First-principles data

HSE06 on r²SCAN geometries predicts that an O atom (bonded to 3 Ga; 3.66 Å from the defect) at interstitial H (charge -1; as H on metal; nearest metals Ga at 1.6 Å, In at 2.1 Å, Ga at 3.0 Å, Ga at 3.0 Å and Ga at 3.3 Å) in indium gallium oxide (amorphous, 1 In per 5 Ga) (remark: such values missed their lab check; a learned potential made the glass; usually not the lowest form at this charge; the sign means little, as η is near 1) has a ¹⁷O C_Q of 2.72 MHz.

r²SCAN predicts that W-site Nb in amorphous WSi₂ (unweighted average over sites) (remark: not checked against measurements; a learned potential made the glass) has a substitution energy relative to bulk Nb and bulk W of -0.60 eV.

r²SCAN gives Sn on Ga's site next to interstitial H in beta-Ga2O3 (C2/m) (charge 0, on the Ga site with 6 O at 1.94 to 2.07 Å) (remark: such values missed their lab check) an initial-state O 1s BE shift vs. the perfect crystal (avg. of 2 atoms, 1.7 Å from defect center) of 0.09 eV, an initial-state O 1s BE shift vs. pristine bulk (one atom, 2.5 Å from defect center) of 0.38 eV, an initial-state ΔEB(O 1s), defective minus perfect crystal, for a single atom 2.6 Å from the defect centre (lower signed value of 2 site types there) of -0.66 eV, an initial-state ΔEB(O 1s) w.r.t. perfect crystal (one atom at r = 2.6 Å from defect center, higher-valued of 2 site types at this r) of 0.45 eV, an initial-state O 1s BE shift vs. pristine bulk (one atom, 2.8 Å from defect center) of -0.13 eV and an initial-state O 1s BE shift vs. the perfect crystal (avg. of 2 atoms, 3.2 Å from defect center) of 0.32 eV.

r²SCAN gives Ga-doped InP (F-43m, 3.1×10²⁰ cm⁻³, 1.56% of In sites substituted) (ordered neutral dopants, r2SCAN+rVV10 lattice parameters of the pristine host, spin-orbit coupling neglected) (remark: not checked against measurements) an rms electron–impurity matrix element times supercell volume at momentum transfer 0.93 Å⁻¹, 0.88 eV from the band edge of 60 eV Å³.

r²SCAN+rVV10//rev-vdW-DF2 predicts that an OH overlayer on the Al/Cu-terminated θ-CuAl₂(101) surface (1.41 nm² of surface per periodic cell) (remark: not checked against measurements) has a mean reaction energy per adsorbate for forming the adlayer from H₂O(g) and H₂(g), at 0.7 nm⁻² of -1.37 eV.

ωB97M-V/C-PCM//B3LYP-D4 predicts that the breaking of the Sn-O bond in a cluster model of SnO, Sn(OH)-OSnOH, by aqueous H₂O₂ along a pathway that preserves the latter's O-O bond (3 additional explicit water molecules, 1 M etchant, pathway in which the metal first binds the incoming group) (remark: this method missed its lab check; includes the metal's uptake of water; the metal may hold too few waters; forms with a further bridge, which can be much lower, were left out) has a Gibbs free energy of association of the separated reactants into the reactant complex at 25 °C of -90.1 kJ mol⁻¹, a Gibbs energy of the first transition state relative to the separated reactants (Sn-O forms, Sn-O breaks and H transfer, 25 °C) of -77.8 kJ/mol, a relative Gibbs energy of intermediate 1 (bond intact, new group other than H2O on the metal center, 25 °C, separated reactants = 0) of -95.4 kJ mol⁻¹, a G(INT2) − G(separated reactants) at 25 °C (bond intact, new non-aqua ligand on the metal) of -85.3 kJ mol⁻¹, a G_rel of the 3rd TS (Sn–O bond scission with H transfer, T = 25 °C, zero at isolated reactants) of -57.9 kJ mol⁻¹ and a product-complex free energy at 25 °C, referenced to the free reactants of -89.0 kJ mol⁻¹.

HISS + transition-state theory with r²SCAN prefactors predicts that V_O in a-In-Zn-O (In:Zn = 1:5) (150-atom cell, configuration 5) (remark: a learned potential made the glass; not checked against measurements) has a base-10 logarithm of the diffusivity prefactor D0 in cm²/s in the +2 charge state, 100–400 °C of -0.6.

rev-vdW-DF2//r²SCAN+rVV10 gives a neutral Ga atom on In's site in clean InAs(110) (1.57 nm² cell) (remark: r2SCAN+rVV10 missed its lab check) an E_seg (layer 6 → top layer), negative if favorable of 0.06 eV, an E_seg(6→2), negative = favourable of 0.01 eV, a 6th-to-3rd-layer segregation energy, negative when segregation is favoured of -0.01 eV and a segregation energy from the sixth to the fourth atomic layer, negative if favourable of 0.00 eV.

r²SCAN gives a C vacancy near the interface of SiO2 on 4H-SiC(1-100) (3.8 Å into the 4H-SiC from interface 2, at a site bonded to 4 Si) (remark: one site in one model; shallow levels aren't counted) a most stable defect charge state at the valence-band edge of 4H-SiC of 2 e and a stable charge state at the CBM of 4H-SiC of -2 e.

r²SCAN+rVV10//rev-vdW-DF2 predicts that the reaction TiBr4* + H* → TiBr3* + HBr* on Si-terminated C54-TiSi2(111) precovered with 17.6 H per nm² (1.36 nm² cell) (remark: the same calculation in rev-vdW-DF2 missed its lab check on clean surfaces' barriers; the layer has a lower arrangement that the search missed; the barrier may be too high, as the path starts above the reactants' lowest state; the surface itself rearranges; the layer rearranges into a higher form than its reference, and a lower one may exist; the search may have missed a lower arrangement of the layer; may include a further rebuilding of the surface; the path's real top is probably higher; only an estimate, as no saddle converged; it binds differently on the clean surface) has a ΔΔE_TS (covered − clean, each vs. gas phase) of 1.63 eV.

RPBE//r²SCAN+rVV10 gives the etch step (*Ge)(*GeH)Ge(OH)2 + H2O(g) → (*Ge)Ge(OH)3 + *GeH2 (H2O breaking the Ge-Ge chain bond; once the site has reacted with 1 H2O) on H-terminated Ge(110) (one H per surface Ge atom) (computational cell spanning 1.36 nm² in the surface plane) (remark: r2SCAN+rVV10 missed its lab check on barriers) an E_act (adsorbed reactants → TS) of 1.95 eV, a barrier height relative to the separated reactants of 1.78 eV and a reverse activation energy of 0.67 eV.

r²SCAN gives the (1 1 0) surface of CaO (burnt lime) (Fm3̄m) (15.2 Å thick slab, stepped cut, 4.79 × 6.78 Å surface cell) (remark: may be a surface state) an ionisation potential (vacuum level minus highest occupied level) of 4.32 eV.

RPBE on r²SCAN geometries predicts that Fe on V's site in V2AlC (P63/mmc) has an atomic magnetic moment of iron of 1.75 Bohr magnetons.

r²SCAN+rVV10 predicts that the etch step (*N)2SiF2 + Cl(g) → (*N)SiClF2 + *N• (Cl• breaking the Si-N back bond, from the Si side; once the site has reacted with 1 HF; the site also has a dative bond to *NH2) on β-Si₃N₄(0001) surface terminated with 6.0 F and 6.0 NH per nm² (simulation cell with a 1.50 nm² cross-section parallel to the surface) (remark: this method missed its lab check on barriers; any barrier to the etchant's arrival is left out; semilocal DFT tends to lower or remove radicals' barriers; the gas has taken charge in one state, which semilocal DFT tends to put too low; the saddle covers only a later part of the step; the saddle may be that of another motion) has an E(TS) − E(adsorbed state) of 0.30 eV and an overall barrier (largest rise from any state to a later one) of 0.30 eV.

TASK predicts that a Ga vacancy near the interface of SiO2 on the polar faces of Al0.25Ga0.75N (1.2 Å into the Al0.25Ga0.75N from interface 2, the N face, (000-1), of Al0.25Ga0.75N against SiO2, at a site bonded to 4 N) (remark: one site in one model; a metastable level in HSE06; the defect moves or rebonds away from this site; includes a wider rearrangement of the stack; not converged with the cell's size; the same calculation in HSE06 missed its lab check) has an energy of the +2/-1 transition level relative to the valence-band edge of Al₀.₂₅Ga₀.₇₅N of 1.47 eV and an energy of the 0/-1 transition level relative to the valence-band edge of Al₀.₂₅Ga₀.₇₅N of 1.32 eV.

r²SCAN+rVV10 predicts that Zr(NEtMe)4 adsorbed on GaN(0001), with NH2 on three in four of the top Ga atoms and NH3 on the rest (coverage 0.95 × 10¹⁴ cm⁻², molecular state) (remark: not checked against measurements; the slab has an unscreened polarization field) has an Ead (negative values indicate attraction to the surface) of -0.95 eV.

rev-vdW-DF2 on r²SCAN+rVV10 geometries gives the reaction Si-Si + H2S → Si-SH + H-Si of one molecule with one Si-Si bond in silicon (amorphous, hydrogenated, 10 at.% H, cell formula H₁₂Si₁₀₈) (mean from a sample of 3 typical bonds) (remark: barely checked against measurements; a learned potential made the glass; probably about 0.2 eV too low, to judge by coupled cluster on molecules; many such bonds gave no path; at some sites the attacked bond doesn't fully break; at some sites it includes the molecule's move from another atom, where it may react more easily) a reaction barrier measured from the molecule's most stable state beside the bond of 0.95 eV.

r²SCAN+rVV10 gives acetylacetone (enol) adsorbed on AlN(10-10), with one NH2 on each top Al and one H on each top N (coverage 1.08 × 10¹⁴ cm⁻², molecular state) (remark: not checked against measurements; at best metastable, as a reacted form is lower in r2SCAN+rVV10) an Ead (negative values indicate attraction to the surface) of -0.55 eV.

harmonic transition-state theory on rev-vdW-DF2 predicts that the reaction CHCCHCCH* → CHCCHCC* + H* on Ir(100) (remark: this method missed its lab check on barriers) has a log10(k1/s⁻¹), forward step, T = 200 °C of 4.1, a log10(k1/s⁻¹), forward step, T = 300 °C of 5.7, a log10(k1/s⁻¹), forward step, T = 400 °C of 6.9 and a log10 kb (s⁻¹ per site, unit coverages) at 300 °C of 6.8.

HSE06 predicts that Os substituting for Ge in rutile germanium(IV) oxide (P4₂/mnm) (charge +1, spin 3/2, about D2h symmetry, nucleus: Ge with 6 O at 1.85 to 1.90 Å, 3.47 Å from the atom with the most spin, mean of 4 alike) (remark: the ground state is unsure; the isotropic part lacks core polarization) has a ⁷³Ge hyperfine principal value A1 (ordered by increasing magnitude) of -0.67 MHz, a principal HFCC A(⁷³Ge), intermediate in magnitude of -0.68 MHz and a ⁷³Ge principal hyperfine coupling constant (largest in magnitude) of -1.07 MHz.

PBEsol on HSE06 geometries predicts that F on O's site next to Mg on Al's site in α-Al2O3 (R-3c) (charge +1, spin 1/2, about C1 symmetry, nucleus: Mg with 1 F at 1.93 Å and 5 O at 1.93 to 2.22 Å, part of the defect, 2.22 Å from the atom with the most spin) (remark: HSE06, which gave the structure, may spread the hole too far; the isotropic part lacks core polarization) has an A_iso(²⁵Mg) of 1.10 MHz and an anisotropic ²⁵Mg hyperfine coupling constant b (A∥ = a + 2b) of -0.36 MHz.

r²SCAN with semicore states gives an O atom (bonded to 2 In and 1 Ga at 1.96 to 2.13 Å) in amorphous In-Ga oxide (In:Ga = 3:1) (defect-free, quenched sample 8) (remark: such values missed their lab check; a learned potential made the glass) a ¹⁷O C_Q of 4.86 MHz.

r²SCAN+rVV10 predicts that the reaction NH3(g) + H* → NH2* + H2(g) (exchange with a surface group; the two bonds swap partners) at a surface Si atom on H-terminated 3C-SiC(001)-(2×1) (cell cross-section 1.52 nm² parallel to the surface) (remark: not checked against measurements) has a barrier height referenced to the adsorbed state of 1.54 eV, a transition state energy with respect to the isolated reactants of 1.31 eV, an activation energy of the reverse reaction starting from the adsorbed products of 1.69 eV and a maximum uphill energy along the full pathway through desorption, from any state to any later one of 1.54 eV.

HSE06 gives Cr in an interstitial position paired with Ga at a substitutional site in elemental silicon-I (charge 0, spin 5/2, about C3v symmetry, nucleus: Si with 4 Si at 2.36 Å, 4.53 Å from the atom with the most spin, mean of 3 alike) (remark: the isotropic part lacks core polarization) a ²⁹Si Fermi contact term of -2.78 MHz and a silicon-29 dipolar hyperfine coupling constant (A∥ − A_iso)/2 of -0.19 MHz.

optB88-vdW on rev-vdW-DF2 geometries gives an ordered monolayer of the amine C6H7N (R-NH2 → RNH2*, R = phenyl) on bare tetragonal SrTiO3(001), TiO2-ended (molecular coverage 2.2 nm⁻², 2 per periodic cell) (remark: this kind of calculation missed its lab check; such changes were mostly too negative) a coating-induced work function change Δφ from the vacuum level shift under flat-band conditions of -1.28 eV.

r²SCAN with HSE06 band edges gives Cu in an interstitial position in HfSiO₄ (hafnium(IV) silicate) (I4₁/amd) (remark: a lower state may be missing; a further charge may be stable; the carriers may be the host's own) a q_min (lowest stable charge state) of -1 e.

transition-state theory with Eckart tunneling on CCSD(T)//ωB97X-D3(BJ) predicts that the gas-phase reaction BCl₂OH + H₂O → BCl(OH)₂ + HCl (remark: the same calculation in ωB97M-V missed its lab check on rates) has a log₁₀ of the second-order rate constant (cm³ molecule⁻¹ s⁻¹) in the infinite-pressure limit at 100 °C of -21.2, a log₁₀ of the second-order rate constant (cm³ molecule⁻¹ s⁻¹) in the infinite-pressure limit at 200 °C of -19.6, a log₁₀ of the second-order rate constant (cm³ molecule⁻¹ s⁻¹) in the infinite-pressure limit at 300 °C of -18.5 and a log₁₀ of the second-order rate constant (cm³ molecule⁻¹ s⁻¹) in the infinite-pressure limit at 400 °C of -17.7.

r²SCAN gives H in an interstitial position paired with S substituting for N in zinc-blende boron nitride (net charge 0 e) a Bader effective charge of an individual B atom at a distance of 0.4 Å from the defect center of 2.08 e, a N Bader charge averaged over 3 atoms located 1.6 Å from the center of the defect of -2.19 e, a B Bader charge averaged over 3 atoms located 2.5 Å from the center of the defect of 2.19 e, a B Bader charge averaged over 3 atoms located 2.8 Å from the center of the defect of 2.12 e, a N Bader charge averaged over 3 atoms located 3.0 Å from the center of the defect of -2.19 e and a Bader effective charge of an individual N atom at a distance of 3.1 Å from the defect center of -2.19 e.

HSE06 ΔSCF on r²SCAN geometries predicts that Ta substituting for Hf paired with N substituting for O in HfZrO₄ (hafnium zirconate) (Pc) (polar orthorhombic phase, Hf and Zr in alternate (001) planes, charge +2, on the O site with 2 Hf at 2.04 to 2.13 Å and 1 Zr at 2.17 Å, atom: O with 1 N at 1.55 Å, 1 Ta at 1.97 Å and 1 Zr at 2.23 Å, 1.5 Å from the defect) (remark: such values missed their lab check) has an O 1s core-level shift relative to the same site in the perfect crystal of 2.49 eV and an O 1s core-level shift with respect to the site-averaged pristine bulk value of 2.24 eV.

PBEsol ΔSCF on r²SCAN+rVV10 geometries predicts that a surface Cu atom (bonded to H and 9 Cu; level with the adsorbate-free surface's top heavy atom; one of 6 alike) beside the adsorbed product of the step SiH2* → SiH* + H* (earlier: SiH4 dissociates at its bond to H, then the fragment gives H to the face) on clean Cu(111) surface (coverage 1.14 × 10¹⁴ cm⁻²) (remark: its lab check passed, but had no case like this; the product may have lower forms) has a Cu 2p3/2 core-level binding energy relative to EF (calibrated against one experimental peak) of 932.69 eV and a Cu 2p3/2 CLS relative to the substrate component of -0.12 eV.

r²SCAN on r²SCAN+rVV10 geometries gives a vacuum-separated Hf₀.₅Zr₀.₅O₂ (100) slab containing 6 cation planes and constructed from the non-centrosymmetric orthorhombic structure (space group Pca2_1) (P ∥ c, alternating Hf/Zr planes, 1×2 supercell, unpassivated, 2 Sc_Hf + 1 V_O per 51 Å² cell, dopants in the topmost cation layer of the face with the lower pre-doping vacuum level) (remark: not checked against measurements) an energy of solution of Sc from cubic bixbyite Sc₂O₃, releasing monoclinic HfO₂ of -0.011 eV per Sc and a vacuum-level offset relative to its undoped value (high-E_vac face minus low-E_vac face, labelled prior to doping) of 0.43 eV.

RPBE ΔSCF on r²SCAN+rVV10 geometries gives a surface Ti atom (bonded to 5 N, and to Cl of the adsorbate; 0.1 Å below the adsorbate-free surface's top heavy atom; one of 3 alike) beside reacted PCl3 (split into Cl2P (on Ti) and Cl (on Ti)) on clean (100)-oriented TiN surface (coverage 0.86 × 10¹⁴ cm⁻²) (remark: its lab check passed, but had no case like this; other products may be lower) a Ti 2p3/2 CLS relative to the substrate component of 0.18 eV.